Calculated properties

According to DFT (r2SCAN), Ti2Ag2CoCuAl2 (space group P-4m2) (remark: doubtful) has a cell volume per atom of 15 A^3/atom. At the GFN1-xTB (tight binding) level, In2Ga2Al3P7 (space group R3m) shows a cell volume per atom of 23 A^3/atom. At the r2SCAN+rVV10 level, ScIrCoB2 (space group I-4m2) shows an enthalpy of formation of -0.7 eV per atom. At the EAM (force field) level, Ta5WMo6 (space group Immm) shows a minimum optical phonon frequency ω_min at the Γ point (imaginary modes negative) of 88.94 1/cm. At the DFT (PBEsol) level, HfV3SiC2 (space group Cmcm) shows an incompressibility of 220 GPa. According to DFT (r2SCAN), Sc2CoRh3Sn2 (space group Fmmm) (-1.5% uniaxial strain along [100]) has a theoretical energy gap of 0.0 eV. At the DFT-LDA level, YInCu2O2Se2 (space group P4mm) shows a DOS near EF (about ±0.2 eV) of 0.236 states/eV per atom. At the PET-MAD-S 1.6 (machine-learned potential) level, Ga2Al2N3P (space group R3m) (-0.5% biaxial strain in the (0001) plane) shows a cell volume per atom of 13 A^3/atom. According to DFT (r2SCAN), antiperovskite Sr3SnO has a longitudinal sound velocity vl (polycrystalline) of 4.572 km s⁻¹, a transverse elastic wave velocity in the polycrystal of 2.853 km s⁻¹ and a Debye temperature from elastic constants of 310.9 K. According to DFT (r2SCAN), Ti3RuPt2Si3 (space group P3m1) has an enthalpy of formation of -0.5 eV per atom. According to EAM (force field), B2 W0.5Mo0.5 (+2% biaxial strain in the (001) plane) has a minimum optical phonon frequency ω_min at the Γ point (imaginary modes negative) of 180.4 1/cm. According to TM, Ba2IrScO6 (space group I4/mmm) has a DOS near EF (about ±0.4 eV) of 0.354 states/eV per atom, a spin polarization around the Fermi energy of -49.73 % and a maximum site-projected spin moment of 1.096 μ_B. According to PET-OMat-S (machine-learned potential), Sc2Rh4ZnPb (space group R-3m) has a minimum optical phonon frequency ω_min at the Γ point (imaginary modes negative) of 93.27 1/cm. According to DFT (r2SCAN), lanthanum oxide (space group Pnma) (+1% biaxial strain in the (100) plane) has a conduction-band effective mass of 0.83 m_0. According to WC, NiPt3Te4 (space group Fmmm) has a DOS near EF (about ±0.2 eV) of 0.334 states/eV per atom. At the rVV10 level, C4H12Br4FeP (space group F-43m) (at 1.5 GPa) shows a net magnetic moment μ of 0.2 μ_B/atom. At the hybrid DFT (HSE06) level, Ga5AlP2Sb4 (space group C2) (-2.4% biaxial strain in the (001) plane) shows a theoretical direct gap Eg,dir of 1.237 eV. According to DFT (PBEsol), K4Ca4AsP3 (space group Pmm2) has an E − E(I4mm ordering) of 0.067 meV/atom. According to DFT (r2SCAN), LiNbPtZn (space group F-43m) has a cell volume per atom of 15 A^3/atom. According to DFT (PBEsol), ZrTl2Ga (space group I4/mmm) has a DOS near EF (about ±0.2 eV) of 0.340 states/eV per atom and a mean magnitude of the group velocity on the Fermi surface of 6.876 10⁵ m/s. According to SCAN+rVV10, Ga3AlN2P2 (space group Pm) has an orientationally averaged effective hole mass (harmonic average) of 0.416 m_0 and an optical transition energy (median) of 5.579 eV. According to DFT (r2SCAN), In2Sn (space group Fm-3m) has a calculated density of 6.264 g/cm3, a mean nearest-neighbour (NN) spacing of 3.107 Å, a lattice parameter a of 7.175 Å and an average of the 8 shortest interatomic distances from the Sn site of 3.107 Å. At the DFT (PBEsol) level, PtCoSn (space group C2/m) (on the lattice of PtCoGa) shows a net magnetic moment μ of 0.1 μ_B/atom. At the hybrid DFT (HSE06) level, AuPd2CuSn2 (space group P3m1) (-0.5% uniaxial strain along [1-100]) shows a DOS near EF (about ±0.2 eV) of 0.256 states/eV per atom, an E_strained − E_unstrained of 0.218 meV/atom and a uniaxial normal stress (compression negative) of -0.409 GPa. According to DFT-LDA, Tl2FeFCl3 (space group Immm) (remark: not the ground state) has a DOS near EF (about ±0.2 eV) of 0.688 states/eV per atom, a spin polarization around the Fermi energy of -100 % and a maximum site-projected spin moment of 3.538 μ_B. At the hybrid DFT (HSE06) level, Ca2Bi2O7 (space group C2/m) shows a theoretical direct gap Eg,dir of 2.630 eV and an optical transition energy (median) of 7.938 eV. At the hybrid DFT (HSE06) level, AuAlSnSe4 (space group I-4) shows an elastic stiffness coefficient c13 of 27.93 GPa, an elastic stiffness coefficient c33 of 51.27 GPa, an elastic stiffness coefficient c44 of 22.48 GPa, an isotropic Poisson ratio (VRH) of 0.280, a longitudinal sound velocity vl (polycrystalline) of 3.103 km s⁻¹ and a transverse elastic wave velocity in the polycrystal of 1.716 km s⁻¹. According to WC, Ti3Sn (space group Pm-3m) (-1.2% biaxial strain in the (110) plane) (remark: doubtful) has a mean magnitude of the group velocity on the Fermi surface of 1.863 10⁵ m/s. At the DFT (PBEsol) level, In2GaAs3 (space group C2/m) (on the lattice of In2GaSb3) shows a DOS near EF (about ±0.4 eV) of 0.423 states/eV per atom. According to PBEsol+DMFT, NbSnS3Se (space group P3m1) (on the lattice of NbPtS3Se) has a largest screened d-shell local moment in the paramagnetic phase of 0.205 μ_B, a highest instantaneous on-site magnetic moment of the d electrons of 1.696 μ_B and a mass enhancement factor of 1.141. According to TM, Ga2AlB2P5 (space group R3m) (remark: doubtful: it includes the strain energy of another functional's geometry) has an enthalpy of formation of -0.2 eV per atom. At the EAM (force field) level, FePt3 (space group R-3m) shows an incompressibility of 245 GPa.